DFT results

Within MACE-MPA-0 (machine-learned potential), tetragonal Zr₃Ru₂Pt (space group P4/mmm) is found to have an elastic constant C44 of 40.99 GPa, a Voigt-Reuss-Hill Poisson ratio ν_VRH of 0.398, a polycrystalline longitudinal elastic wave velocity vl of 4.709 km/s, a polycrystalline shear wave velocity of 1.936 km/s and an elastic Debye temperature θD of 248.2 K. rhombohedral Pd₃Ni₃Ag₂AuSn₆ (space group R3) ((10-10)-plane biaxial strain: -1%) was studied in r2SCAN+SOC, where its electronic DOS in a window of about ±0.4 eV centered on the Fermi energy equals 0.334 states/eV per atom. monoclinic N₂Te₃O (space group Cc) was studied in r2SCAN+D3(BJ), where its electronic DOS in a window of about ±0.4 eV centered on the Fermi energy equals 0.201 states/eV per atom. orthorhombic HfZrV₆Ge₄ (space group Amm2) ((001)-plane biaxial strain: +2.4%) was studied in r2SCAN+D3(BJ) (remark: doubtful: the average over energy may be far from the value at the Fermi level itself, and can even change the other way), where its electronic DOS in a window of about ±0.4 eV centered on the Fermi energy equals 0.536 states/eV per atom. Within HSE06+D3, monoclinic benzene (C₆H₆) (space group P2₁/c) (1 GPa) is found to have a calculated bandgap of 5.20 eV. monoclinic ordered Sn₂.₅Si₀.₅C₂ (space group Cm) (4 GPa) was studied in r2SCAN meta-GGA, where its volume equals 16.6 Å³ per atom. Within BEEF-vdW, Pt7Ni3 (space group C2/m) (spins ferromagnetic) is found to have a magnetic moment per atom of 0.37 μB/atom. Within BEEF-vdW, tetragonal SrAuGe₃ (space group I4mm) is found to have an electronic DOS in a window of about ±0.2 eV centered on the Fermi energy of 0.312 states/eV per atom.